Hf2Zr2Ni2In5 [P2/m] by r2SCAN -> N_5d(EF) of Hf in states/(eV·Hf atom) 0.63, N_4d(EF) of Zr in states/(eV·Zr atom) 0.88, N_3d(EF) of Ni in states/(eV·Ni atom) 0.46, N_5s(EF) of In in states/(eV·In atom) 0.017, N_5p(EF) of In in states/(eV·In atom) 0.16
Sr6Au5Sb [Immm] by r2SCAN -> hyperbolic bandwidth 0.00 eV, average interband contribution to Im(ε) in the 800–2500 nm range 21
KCrO3Cl [P21/c] by r2SCAN -> elastic constant C11 21.7 GPa, elastic constant C12 12.3 GPa, elastic constant C13 6.6 GPa, elastic constant C22 38.1 GPa, elastic constant C23 9.6 GPa, elastic constant C33 38.7 GPa
ScZr4As5 [Immm] by r2SCAN -> occupation n_3d per Sc atom 1.9, barycentre of the filled part of the Sc 3d band referenced to the Fermi energy -3.17 eV, occupation n_4d per Zr atom 3.0, barycentre of the filled part of the Zr 4d band referenced to the Fermi energy -3.37 eV, occupation n_4s per As atom 1.5, barycentre of the filled part of the As 4s band referenced to the Fermi energy -11.89 eV
RbScPb [P4/nmm] by r2SCAN -> splitting of the top two valence bands 0.00 eV
Sc5Co4Pd [P4/mmm] by r2SCAN (remark: metallic, and in good metals electrons carry most of the heat) -> bulk modulus divided by modulus of rigidity 1.69, longitudinal acoustic velocity 5.61 km s⁻¹, S-wave velocity VS 3.23 km s⁻¹, average sound velocity 3.59 km s⁻¹, θ_Debye 424 K, glass limit of κ_lat 1.1 W/m·K
MoPd6Pt2 [C2/m] by r2SCAN -> unscreened Drude plasma energy 3.68 eV, minimum unscreened plasma energy over polarizations 3.24 eV, quasi-static Q_LSPR (−ε1/ε2) at 633 nm 0.52, αs (opaque sample) 26 %, T_lum (film thickness 10 nm) 11 %, hyperbolic bandwidth 0.00 eV
Mo5C2 [C2/c] by r2SCAN -> G 126 GPa, modulus of elasticity 332 GPa, Poisson coefficient 0.31, density 9.23 g/cc, bulk modulus under hydrostatic loading 298 GPa, universal anisotropy index A^U 0.22